HSE06 on r2SCAN+rVV10 geometries run on antipolar orthorhombic (Pbca) HfO2 with Si on 6.25% of the cation sites, clamped to the polar phase's (111) plane at +2% biaxial strain, in its own lowest orientation, one quasi-random Hf30Si2O64 cell (remark: not checked against measurements; the polar phase is strongly distorted) finished: total energy difference with respect to the Pca2_1 ferroelectric film = 47.0 meV per formula unit
r2SCAN run on polar orthorhombic (Pca21) ZrO2 with Ce on 3.12% of the cation sites, stress-free, one quasi-random Zr31CeO64 cell, uniform polarization reversal with the polar and spacer layers swapping roles (remark: not checked against measurements) finished: switching barrier Eb = 35.9 meV per formula unit, relative energy of the reversed state (initial state = 0, dopants not redistributed) = 0.0 meV per formula unit, switched charge density along c divided by two (Ps) = 50.3 μC/cm2
RPBE run on single nitrogen adatom on a bare TiN(100) surface (remark: not checked against measurements) finished: E_ads (vs. isolated atom, negative = bound) = -3.671 eV
rev-vdW-DF2 run on HNEt2 adsorbed on bare Mo(110), associative (non-dissociative) adsorption at 0.89 nm⁻² (remark: the same calculation in r2SCAN+rVV10 missed its lab check) finished: E_ads (negative for stable adsorption) = -1.34 eV
CCSD(T)//ωB97X-D3(BJ) run on gas-phase dissociative ionization e⁻ + AuMe(NH3) → AuMe + NH3⁺ + 2 e⁻ (remark: not checked against measurements) finished: thermochemical reaction threshold ΔE(0 K) = 11.37 eV
r2SCAN+rVV10 run on AlN (wurtzite), Mg content 4.17% and Ti content 4.17% of cation sites, fully relaxed, one Al44Mg2Ti2N48 SQS, uniform switching through the layered hexagonal (P6_3/mmc) structure finished: mean anion–cation relative displacement = 1.167 Å, effective anion charge averaged over the switching path = -2.98 e
r2SCAN+rVV10 run on a free-standing (100) film of 5 cation layers cut from rock salt (Fm-3m) MgO, bare (remark: not checked against measurements) finished: in-plane surface stress τ in the direction of the 2.96 Å cell vector (positive in tension) = 3.54 N/m, transverse surface stress (90° to the 2.96 Å cell axis, tensile > 0) = 3.54 N/m, shear surface stress abs(f12) (axis 1 along the 2.96 Å lattice vector) = 0.00 N/m
optB88-vdW//rev-vdW-DF2 run on the reaction Nb(CH3)3Cl2* + SiCl3* → Nb(CH3)3Cl* + SiCl4* on Si-terminated NbSi2(10-12) (remark: the same calculation in rev-vdW-DF2 missed its lab check; the surface itself rearranges; only an estimate, as no saddle converged) finished: Ea relative to separately adsorbed reactants = 1.42 eV
HSE06 on r2SCAN geometries run on amorphous In-Ga-Zn oxide (In:Ga:Zn = 1:1:2), O atom (bonded to 1 In, 1 Ga and 1 Zn at 1.82 to 2.05 Å), defect-free, quenched sample 6 (remark: such values missed their lab check; a learned potential made the glass; the sign means little, as η is near 1) finished: ¹⁷O QCC (C_Q) = 5.08 MHz
HSE06 ΔSCF on r2SCAN+rVV10 geometries run on amorphous Al2O3 with 7.2 F atoms/nm², F atom (bonded to W, and to Al of the surface; one of 3 alike) of intact adsorbed WF6, at a coverage of 0.90/nm² (remark: not checked against measurements; one small patch, and a learned potential made the glass; the surface is metastable, as it has a lower form; a bond of the surface opens) finished: F 1s CLS vs. W-bonded F in gas-phase WF6 = -0.80 eV
transition-state theory with Eckart tunneling on PW6B95-D3(BJ)//ωB97X-D3(BJ) run on gas-phase reaction Ru(C2H5)Cp(CO)2 + C6H5OH → Ru(OC6H5)(C2H5)(CO)2 + CpH, second reactant: a molecular model of a phenolic hydroxyl; surface modeled: an oxidised carbon mask, or a resist (remark: not checked against measurements; part of the path wasn't followed, so the barrier may be higher) finished: log10(k∞/cm³ molecule⁻¹ s⁻¹) at 100 °C = -32.5, log10(k∞/cm³ molecule⁻¹ s⁻¹) at 200 °C = -29.1, log10(k∞/cm³ molecule⁻¹ s⁻¹) at 300 °C = -26.8, log10(k∞/cm³ molecule⁻¹ s⁻¹) at 400 °C = -25.2
r2SCAN on r2SCAN+rVV10 geometries run on β-Si3N4 (0001) facet functionalized with NH2 at 6.0/nm² and NH at 6.0/nm², reacted NH (turned into H3N2 (with NH2 from the slab, on Si)), at a coverage of 0.67/nm² (remark: other products may be lower) finished: vacuum-level shift upon adsorption (vs. the adsorbate-free surface) = -0.02 eV
HSE06 run on B4C (Cm), interstitial Ta (remark: a lower state may be missing; a further charge may be stable; this method missed its lab check) finished: most positive thermodynamically stable charge state = 3 e, q_min (lowest stable charge state) = -3 e
HSE06 on r2SCAN geometries run on a-InGaZnO4 at a low density of 4.75 g/cm³, O atom (bonded to 1 In, 1 Ga and 1 Zn at 1.85 to 2.19 Å), pristine, quenched model 4 (remark: such values missed their lab check; a learned potential made the glass) finished: ¹⁷O QCC (C_Q) = 5.77 MHz
r2SCAN + Landauer transport run on NiSi (MnP-type) (110) twin GB with C interstitials, solute coverage 2.94 atoms/nm² (remark: this method missed its lab check on pure metals' clean boundaries) finished: increase in resistance-area product over the clean boundary = 1.19 fΩ m², RA = 2.36 fΩ m², average reflection probability R = 58.8 %, area-normalised Landauer conductance, G/A = 0.2493 ×10¹⁵ S/m²
harmonic transition-state theory on r2SCAN+rVV10//rev-vdW-DF2 run on the reaction AlH3(N(CH3)3)* → AlH2(N(CH3)3)* + H* on Al-terminated θ-CuAl2(001) precovered with 2.2 dmap per nm², 1.83 nm² cell, dmap: 1-dimethylamino-2-propoxide (remark: the same calculation in rev-vdW-DF2 missed its lab check on clean surfaces' barriers; the surface itself rearranges; the saddle has no imaginary mode on a rigid slab; may be too fast, as any rise to the separated fragments isn't counted) finished: log10 k_fwd (s⁻¹) at 200 °C = 6.3, log10 k_fwd (s⁻¹) at 300 °C = 7.5, log10 k_fwd (s⁻¹) at 400 °C = 8.3
PBEsol run on Lu-doped wurtzite Al0.75Sc0.25N with Lu on 4.17% of cation sites, cell and ions relaxed to zero stress, single Al34Sc12Lu2N48 SQS cell (remark: the same calculation in r2SCAN+rVV10 missed its lab check) finished: thickness-extensional coupling factor squared, k_t² = 18.6 %
ωB97M-V/SMD//B3LYP-D4 with no outer waters run on Hg(NH2OH)(H2O)5²⁺ (aq), distorted octahedral, singlet, ligand bound by 1 amine N, protonated at O on N; ligand, in any protonation state: hydroxylamine finished: net atomic charge of mercury from intrinsic atomic orbitals = 1.47 e, IAO-derived net charge of bound NH2OH = 0.15 e, mean IAO charge of the aqua ligands = 0.08 e, IAO partial charge of the most positively charged hydrogen atom = 0.440 e
rev-vdW-DF2//r2SCAN+rVV10 run on otherwise H-covered 4H-SiC(000-1) with bilayer steps, reaction SiH2(g) → SiH2* (addition to dangling bonds; the Si atom bridges the two sites) at an atom of a step's edge and the lower terrace's nearest (bare Si and bare C), 2.62 nm² cell (remark: not checked against measurements; a structure isn't fully relaxed) finished: reaction energy relative to the separated reactants = -5.14 eV
one-shot HSE06 on r2SCAN+rVV10 orbitals and geometries run on t-Hf0.5Zr0.5O2 (101) slab in vacuum (P42/nmc, 6 cation layers), layered order with alternate Hf and Zr planes, 3.6 × 3.6 × 5.2 Å reference cell for indices, 1×2 in-plane repeat, no surface passivation (remark: this method missed its lab check; the k-mesh can miss a band edge) finished: ionisation energy from the bulk band edge (face with the higher vacuum level) = 8.28 eV, ionisation energy from the bulk band edge (face with the lower vacuum level) = 8.25 eV
HSE06 (partly with r2SCAN force constants) + T-matrix and Boltzmann transport run on corundum-type Ga2O3, V_Ga, charge state -3, free-carrier scattering neglected, directionally averaged (remark: the same calculation in r2SCAN missed its lab check on dopants that give free carriers; the defect's scattering is probably a little low; the change in the bonds probably reaches beyond the atoms calculated; a lower structure may have been missed; this charge state may not be the stable one) finished: κph (T = 300 K, n_def = 1 × 10¹⁷ cm⁻³) = 14.7 W m⁻¹ K⁻¹, lattice thermal conductivity (LTC) with 1 × 10^18 defects/cm^3 at T = 300 K = 14.6 W m⁻¹ K⁻¹, phonon thermal conductivity at 300 K and a defect density of 1 × 10¹⁹ cm⁻³ = 14.2 W m⁻¹ K⁻¹, lattice contribution to the thermal conductivity at 300 K with 1 × 10²⁰ defects per cm³ = 11.8 W m⁻¹ K⁻¹, phonon thermal conductivity at 300 K and a defect density of 1 × 10²¹ cm⁻³ = 6.35 W m⁻¹ K⁻¹
r2SCAN+rVV10 run on free-standing HfO2 slab (parent phase: monoclinic P21/c, orientation: (-111), cation layers: 10), without adsorbed species (remark: not checked against measurements) finished: distance between cation planes 1 and 2, counting inward from the surface (average of top and bottom faces) = 3.151 Å, distance between cation planes 2 and 3, counting inward from the surface (average of top and bottom faces) = 3.140 Å, distance between cation planes 3 and 4, counting inward from the surface (average of top and bottom faces) = 3.139 Å, distance between cation planes 4 and 5, counting inward from the surface (average of top and bottom faces) = 3.138 Å, distance between cation planes 5 and 6, counting inward from the surface (average of top and bottom faces) = 3.138 Å
r2SCAN+rVV10//rev-vdW-DF2 run on Al(Me-amd)(C2H5)2 surface species on Al/Sc-terminated Al3Sc(111), Me-amd: N,N'-dimethylacetamidinate (remark: the same calculation in rev-vdW-DF2 missed its lab check on binding energies) finished: Gibbs free energy change on adsorption (harmonic) at 200 °C and 10 Pa = 0.20 eV, Gibbs free energy change on adsorption (harmonic) at 300 °C and 10 Pa = 0.55 eV, Gibbs free energy change on adsorption (harmonic) at 400 °C and 10 Pa = 0.89 eV
ωB97M-V//ωB97X-D3(BJ) run on gas-phase dissociation InH2(NiPr2)⁺ → InH2 + NiPr2⁺ (rearranged) (remark: not checked against measurements) finished: reaction energy for dissociation at 0 K = 0.79 eV
rev-vdW-DF2 run on BBr3 on the bare copper (111) surface, associative (non-dissociative) adsorption at 1.14 nm⁻² (remark: the same calculation in r2SCAN+rVV10 missed its lab check; at best metastable, as a reacted form is lower in r2SCAN+rVV10) finished: E_ads (negative for stable adsorption) = -0.97 eV
HSE06 on r2SCAN geometries run on a-InGaZnO (In:Ga:Zn = 2:1:1), Ga atom (bonded to 5 O; to 4 O without the defect; 3.96 Å from the defect) at interstitial H (charge -1; as H on metal; nearest metals In at 1.8 Å, Zn at 1.9 Å, Zn at 1.9 Å, Zn at 2.3 Å and Ga at 3.2 Å) (remark: such values missed their lab check; a learned potential made the glass; usually not the lowest form at this charge; the sign means little, as η is near 1) finished: ⁷¹Ga C_Q = -19.5 MHz
r2SCAN+rVV10 run on a shorted capacitor of polar (Pca21) HfO2 (001) between TaN(001) electrodes, 8 cation planes thick, rock-salt TaN strained to fit the film, abrupt single-domain model, polarization counted from cubic fluorite, at the interface that the polarization points toward (remark: not checked against measurements; the electrode is strained by up to 6.4%; an electrode reconstructed; the film reconstructed here) finished: density of atomic contacts across the interface between film-side Hf and electrode-side Ta = 28.7 per nm², minimum distance between Hf in the film and Ta in the electrode = 3.06 Å, average Hf(film)–Ta(electrode) contact distance = 3.46 Å
PW6B95-D3(BJ)//ωB97X-D3(BJ) run on formation of Rh(CO)2 and SiCl4 from RhCl(CO)2 and SiCl3 via gas-phase abstraction (remark: the same calculation in ωB97M-V missed its lab check on activation energies; the saddle lies below the separated products; part of the path wasn't followed, so the barrier may be higher) finished: transition-state enthalpy at 298 K (relative to the separated reactants, doublet path) = -115.3 kJ/mol
harmonic transition-state theory on rev-vdW-DF2 run on CCHCH(O)CHCCC(a) → CCHCH(O)CHCC(a) + C(a) on the ruthenium (10-11) surface (remark: this method missed its lab check on barriers) finished: log10 k_fwd (s⁻¹) at 200 °C = -1.2, log10 k_fwd (s⁻¹) at 300 °C = 1.3, log10 k_fwd (s⁻¹) at 400 °C = 3.1, log10 of the reverse reaction rate per site in s⁻¹ at unit coverages and 300 °C = -5.9
LDA run on AlN, layered hexagonal, buckling suppressed by constraint, B dopant on 16.7% of cation sites, pinned to the wurtzite polymorph's (0001) surface mesh, biaxial in-plane strain of +2%, cation disorder from a single Al40B8N48 SQS (remark: not checked against measurements) finished: ΔE relative to the wurtzite film = 283.8 meV per formula unit
ωB97M-V//ωB97X-D3(BJ) run on the gas-phase dissociation MoF5(NHtBu) → MoF4(NHtBu) + F (remark: not checked against measurements) finished: bond dissociation energy D_0 = 3.07 eV
scalar-relativistic Hartree-Fock run on isolated neutral Ni–Sn diatomic system, pair energy minus the sum of the isolated-atom energies, lowest state found (remark: not checked against measurements) finished: interaction potential at an internuclear distance of 1.3 Å = 43.06 eV, interaction potential at an internuclear distance of 1.4 Å = 28.65 eV, interaction potential at an internuclear distance of 1.5 Å = 18.87 eV, interaction potential at an internuclear distance of 1.6 Å = 12.54 eV, interaction potential at an internuclear distance of 1.8 Å = 5.725 eV, interaction potential at an internuclear distance of 2 Å = 2.597 eV